{"compound": "alpha-quartz silicon dioxide", "space_group": "P3221", "system": "As(Si)–O(i) pair, most stable configuration of each charge state", "method": "r²SCAN", "remark": "the supercell may bias an open shell's anisotropy; not checked against measurements", "dE_f/dε for biaxial strain in the (001) plane, tension positive, q = 0 [meV/%]": -54, "strain derivative of the defect formation energy for uniaxial stress along [100] (tensile strain positive), charge state 0, minimum over defect orientations [meV/%]": -26, "maximum ∂E_form/∂ε over orientations, uniaxial tension along [100] with lateral relaxation, charge state 0 [meV/%]": -17}